tetragonal TiTaNbRh (space group No. 99) / r²SCAN / E$_{form}$: -0.37 eV/atom
monoclinic NaRe$_{2}$O$_{2}$F$_{6}$ (space group No. 12) / r²SCAN / E$_{form}$: -2.32 eV/atom
Ti (space group Ibam) / r²SCAN / E$_{form}$: 0.01 eV/atom
trigonal TlYGeBr$_{6}$ (space group No. 149) / r2SCAN+rVV10 / E$_{form}$: -1.34 eV/atom
rhombohedral BaCaAg$_{4}$In$_{2}$ (space group No. 166) / r²SCAN / E$_{form}$: -0.29 eV/atom
monoclinic Ba$_{2}$PdTeO$_{6}$ (space group No. 12) / r²SCAN / E$_{form}$: -1.89 eV/atom
In3Te (space group I4/mmm) / r2SCAN+rVV10 / E$_{form}$: -0.08 eV/atom
orthorhombic InSI (space group No. 59) / r2SCAN+rVV10 / E$_{form}$: -0.69 eV/atom
orthorhombic MgB$_{2}$O$_{4}$ (space group No. 60) / r²SCAN / E$_{form}$: -2.69 eV/atom
hexagonal Na$_{3}$P (space group No. 185) / r²SCAN / E$_{form}$: -0.47 eV/atom [measured: Na3P (Na3As type, P63/mmc): formation enthalpy = -32 kcal/mol]
Fr2NpO4 (space group I4/mmm) / r2SCAN+U / E$_{form}$: -2.59 eV/atom
tetragonal K2ZnGeS4 (space group I-4, #82) / r2SCAN+rVV10 / E$_{form}$: -1.05 eV/atom
cubic antiperovskite Ba$_{3}$SbN (space group No. 221) / r2SCAN+rVV10 / E$_{form}$: -1.07 eV/atom
monoclinic Cs$_{6}$Au$_{2}$I$_{2}$Br (space group No. 12) / r2SCAN+rVV10 / E$_{form}$: -1.07 eV/atom
tetragonal Mg$_{3}$Zn$_{2}$Sn (space group No. 123) / r²SCAN / E$_{form}$: -0.06 eV/atom
triclinic C$_{4}$H$_{7}$N$_{7}$O$_{4}$ (space group No. 2) / r2SCAN+rVV10 / E$_{form}$: -0.12 eV/atom
orthorhombic LaRh (space group No. 62) / r²SCAN / E$_{form}$: -0.75 eV/atom [measured: LaRh (Cmcm): formation enthalpy = -113 kJ/mol, or -0.584 eV/atom (298 K, high temperature calorimetry)]
monoclinic K$_{2}$Nd$_{2}$PaSe$_{6}$ (space group No. 12) / r2SCAN+rVV10 / E$_{form}$: -1.91 eV/atom
triclinic BaAg$_{2}$SiSeS$_{3}$ (space group No. 1) / r²SCAN / E$_{form}$: -1.03 eV/atom
cubic Y$_{4}$AsSe$_{3}$ (space group No. 221) / r²SCAN / E$_{form}$: -2.00 eV/atom
tetragonal Ca$_{2}$NiPt$_{4}$Si$_{3}$ (space group No. 115) / r²SCAN / E$_{form}$: -0.91 eV/atom
CuFeO3 (space group R-3) / r2SCAN+U / E$_{form}$: -1.17 eV/atom
orthorhombic TiNb$_{2}$Bi (space group No. 63) / r²SCAN / E$_{form}$: -0.12 eV/atom
orthorhombic ZrFe$_{2}$BC (space group No. 63) / r²SCAN / E$_{form}$: -0.40 eV/atom